First-principles data

Formula	Symmetry	Theory	Result
hexagonal TlSi3As3	P63/m	hybrid DFT (HSE06)	theoretical least direct gap 1.25 eV
NiAs-type PtBi(10-10) surface	-	DFT (r2SCAN)	surface energy 0.6 J/m2